First-principles data

fragmentation of the vapor-phase THF complex WCl5(C4H8O) on electron capture into a WCl5⁻ ion and a THF molecule, thf: tetrahydrofuran; PBE0-D3(BJ)//ωB97X-D3(BJ) (remark: not checked against measurements); thermodynamic threshold (T = 0 K) -2.27 eV
a-InGaZnO (In:Ga:Zn = 1:3:6), O atom (bonded to 1 In, 1 Ga and 2 Zn at 1.85 to 2.21 Å), defect-free, quenched sample 8; r²SCAN with semicore states (remark: such values missed their lab check; a learned potential made the glass); ¹⁷O C_Q 2.47 MHz
Σ3 (111)[1-10] symmetric tilt grain boundary of CsCl-structured RuAl with substitutional Ta on Ru sites, 1.62 solute atoms per nm²; r2SCAN; nearest-neighbour Ta–Ru spacing (minimum) 2.40 Å; nearest-neighbour Ta–Al spacing (minimum) 2.66 Å; Bader charge of the Ta solute 0.79 e; normal expansion relative to the clean grain boundary 0.06 Å
clean Mo(110), band of the in-plane vibration of H bonded to three Mo (mixed with the up-and-down vibration of H bonded to three Mo; the higher in wavenumber of 2 such; one mode per cell) at the reacting site after the step SiHMe3 → SiMe3* + H*, 1.1 nm² cell; PBEsol (remark: such values missed their lab check in r2SCAN+rVV10; the product may have lower forms); vibrational frequency in the harmonic approximation 837 cm-1